DFT results

[B3LYP-D4/C-PCM with 12 explicit outer waters] [In(OH)2(H2O)4]+ (solvent: water), octahedral, spin multiplicity 1: In–O(H) bond length (avg.) = 2.117 Å, mean In–O(water) bond distance = 2.250 Å, avg. no. of H-bonds donated to outer H₂O = 9.5, average number of HBs accepted from the outer solvating waters = 4